Computed values

Q: What does the filling of voids (a learned potential's choice of filling) give for CoMg (Fd-3m)?
A: The nitrogen atoms accommodated per host formula unit is 0.33.